{"formula": "Sc3LiS4", "sg": "R-3m, No. 166", "xc": "r2SCAN+rVV10", "modulus of elasticity in shear [GPa]": 47, "elastic modulus [GPa]": 118}
{"formula": "Cd4Mg2LuNaTe8", "sg": "P-3m1, No. 164", "xc": "r2SCAN+rVV10", "net magnetic moment μ [Bohr magnetons per atom]": 0.00}
{"formula": "RbSbF4", "sg": "Ama2, No. 40", "xc": "DD-r2SCANH with spin-orbit coupling", "calculated bandgap [eV]": 8.18}
{"formula": "Al7O23P5", "sg": "C2, No. 5", "xc": "r2SCAN, of the electrons alone, at long wavelengths", "refractive index anisotropy (Δn)": 0.006, "refractive index n": 1.533}
{"formula": "Lu5CN4", "sg": "I4/mmm", "case": "start: r²SCAN", "xc": "G0W0 from r2SCAN", "G0W0 quasiparticle lifetime of electrons 2 eV above the Fermi level [fs]": 9.0, "G₀W₀ IMFP for 2 eV electrons [nm]": 7.9, "G0W0 hole lifetime at 2 eV [fs]": 3.9, "hot-hole inelastic mean free path λh at 2 eV from one-shot GW [nm]": 1.0, "G₀W₀ IMFP for 5 eV electrons [nm]": 3.1}
{"formula": "NbGe2", "sg": "Cmcm, No. 63", "xc": "r2SCAN meta-GGA", "volume [Å3/atom]": 16.8}
{"formula": "ordered BaHf0.875Ti0.125O3", "sg": "Pm-3m, No. 221", "xc": "r2SCAN meta-GGA", "heat of formation [eV/atom]": -3.62}
{"formula": "spinel Al2CdS4", "xc": "r2SCAN+rVV10", "heat of formation [eV/atom]": -1.16}
{"formula": "PtSb2Te5", "sg": "R-3m, No. 166", "xc": "r2SCAN+rVV10", "volume [Å3/atom]": 30.2}
{"formula": "Zr3B2N2", "sg": "P-6m2, No. 187", "case": "spin-orbit: if heavy", "xc": "phonons alone in r2SCAN, at 300 K", "ρph(300 K) from r2SCAN with any SOC correction [μΩ-cm]": 27.84, "electron mean free path λ at 300 K (r2SCAN, with any SOC correction) [nm]": 8.8}
{"formula": "SnSO4", "sg": "P21/m, No. 11", "xc": "r2SCAN+rVV10", "net magnetic moment μ [Bohr magnetons per atom]": 0.00}
{"formula": "TaZr6SbO17", "sg": "Ima2, No. 46", "case": "temperature: 300, mass of: Sb, mass: 180.9", "xc": "Boltzmann equation in r2SCAN, with Sb's mass set to 180.9", "r²SCAN BTE mode-averaged phonon linewidth normalized by frequency at 300 K with mass substitution on one element [%]": 1.56, "coherence fraction κC/(κP + κC) at 300 K from r2SCAN BTE calculations with one element's mass modified [%]": 14.25, "Γ_4ph/Γ_total of heat-carrying phonons at 300 K (r2SCAN, BTE, mass of one element changed) [%]": 4.6, "mean free path Λ50 at which the normalized cumulative κ_lat reaches 0.5 (r²SCAN BTE, one element's mass modified, T = 300 K) [nm]": 24.5}
{"formula": "PH4Br(100) surface", "sg": "P4/nmm, No. 129", "xc": "r2SCAN+rVV10", "E_surf [J/m²]": 0.24}
{"formula": "WMg3O6", "sg": "R3, No. 146", "xc": "r2SCAN+U", "density [g/cc]": 5.57, "decomposition energy ΔEd (compound minus competing phases) [meV per atom]": 20}
{"formula": "BC2P", "sg": "I-42d, No. 122", "xc": "r2SCAN meta-GGA", "volume [Å3/atom]": 8.1}
{"formula": "AuCsGe2Cl6(100) surface", "sg": "Pa-3, No. 205", "xc": "r2SCAN meta-GGA", "IP [eV]": 7.20}
{"formula": "Cr2NiO7", "sg": "P-1, No. 2", "xc": "r2SCAN+U", "remark": "the magnetic order is undecided", "net magnetic moment μ [Bohr magnetons per atom]": 0.00}
{"formula": "α-W2La2O9", "xc": "HSE06 hybrid DFT", "calculated bandgap [eV]": 4.63}
{"formula": "ZnAg2SiO4", "sg": "Pc, No. 7", "xc": "r2SCAN meta-GGA", "modulus of elasticity in shear [GPa]": 18, "elastic modulus [GPa]": 51}
{"formula": "α-PbO", "sg": "P4/nmm, No. 129", "xc": "full matrix elements in PBEsol, on HSE06's bands", "μn computed using full matrix elements [cm² V⁻¹ s⁻¹]": 150, "μh from full matrix elements [cm² V⁻¹ s⁻¹]": 11}
{"formula": "wolframite TaInO4", "xc": "G0W0 with the Bethe-Salpeter equation (from r2SCAN)", "remark": "estimated for the indirect exciton, with the direct one at 5.30 eV", "calculated G0W0+BSE optical gap [eV]": 5.08}
{"formula": "BiCdSr2As(010) surface", "sg": "Cmc21, No. 36", "xc": "r2SCAN+rVV10", "IP [eV]": 3.03}
{"formula": "Co5V2Ti3Li3Ge5", "sg": "Imm2, No. 44", "xc": "HSE06 hybrid DFT", "calculated Eg^dir [eV]": 1.62}
{"formula": "MgScHo(201) surface", "sg": "Pnma, No. 62", "xc": "DFT (PBEsol)", "E_surf [J/m²]": 1.15}